Calculations on BaAuSn in P-6m2 with HSE06 (remark: doubtful: it includes the strain energy of another functional's geometry) yield a formation energy of -0.71 eV/atom.
With r²SCAN, we obtain for tetragonal Zr$_{3}$V$_{2}$C$_{3}$N$_{2}$ in #139 a formation energy of -1.12 eV/atom.
With PET-OMAD-S (machine-learned potential), we obtain for tetragonal Ir$_{5}$Cu in #123 a formation energy of 0.04 eV/atom.
With vdW-DF-cx, we obtain for cubic SrMgYTaO$_{6}$ in #216 a formation energy of -3.23 eV/atom.
With LDA, we obtain for GaAlBi2 in Ama2 (remark: doubtful: it includes the strain energy of another functional's geometry) a formation energy of 0.05 eV/atom.
With SevenNet-l3i5 (machine-learned potential), we obtain for tetragonal Fe$_{3}$ZnCd$_{2}$ in #123 a formation energy of 0.27 eV/atom.
With MS2, we obtain for rhombohedral Ag$_{6}$SbPTe$_{6}$ in #160 (remark: doubtful: it includes the strain energy of another functional's geometry) a formation energy of 0.02 eV/atom.
With HSE06, we obtain for cubic ZrCo$_{5}$ in #216 a formation energy of -0.20 eV/atom.
Calculations on tetragonal IrCoGa$_{2}$ in #123 with HSE06 (remark: doubtful: it includes the strain energy of another functional's geometry) yield a formation energy of -0.44 eV/atom.
Calculations on tetragonal Fe$_{2}$CoPt$_{2}$Ni in #99 with MACE-MPA-0 (machine-learned potential) yield a formation energy of -0.10 eV/atom.
Calculations on monoclinic ordered Zr$_{0.5}$Ti$_{0.5}$N in #5 with r²SCAN yield a formation energy of -1.89 eV/atom.
Calculations on trigonal ordered Hf$_{0.8}$Zr$_{0.2}$SSe in #156 with r2SCAN+rVV10+SOC (remark: doubtful: it includes the strain energy of another functional's geometry) yield a formation energy of -1.71 eV/atom.
Calculations on monoclinic Mg$_{2}$Al in #11 with PBEsol yield a formation energy of 0.03 eV/atom.
Calculations on triclinic ordered Mo$_{0.25}$W$_{0.75}$Rh$_{2}$ in #2 with PBEsol yield a formation energy of -0.27 eV/atom.
Calculations on tetragonal CoAg$_{6}$Al in #123 with PET-OMat-S (machine-learned potential) yield a formation energy of 0.12 eV/atom.
Calculations on orthorhombic HfPd$_{3}$Si$_{5}$ in #44 with PBEsol yield a formation energy of -0.37 eV/atom.
Calculations on tetragonal CsLiOsO$_{4}$ in #82 with RPA@r2SCAN (remark: doubtful: it includes the strain energy of another functional's geometry) yield a formation energy of -1.43 eV/atom.
Calculations on trigonal Lu$_{2}$Pt$_{3}$PdGa$_{2}$ in #156 with PBEsol yield a formation energy of -1.01 eV/atom.
With r2SCAN+rVV10, we obtain for MoPtSe2Te2 in Cm a formation energy of -0.29 eV/atom.
With r²SCAN, we obtain for Mg2SnGeO4 in Cm a formation energy of -1.86 eV/atom.
Calculations on orthorhombic PtAuPb$_{2}$ in #51 with MS2 (remark: doubtful: it includes the strain energy of another functional's geometry) yield a formation energy of -0.10 eV/atom.
With mBEEF, we obtain for Sc5Sb in Cmmm (remark: doubtful: it includes the strain energy of another functional's geometry) a formation energy of -0.32 eV/atom.
Calculations on L21 MnIr$_{2}$Ga with MACE-MPA-0 (machine-learned potential) yield a formation energy of -0.37 eV/atom.
Calculations on trigonal TeAs$_{2}$ in #164 with LDA (remark: doubtful: it includes the strain energy of another functional's geometry) yield a formation energy of 0.03 eV/atom.